According to rigid-ion Morse (force field), Ba2TiSnO6 [Pmm2] (remark: doubtful) has a V/N of 13.4 A^3/atom.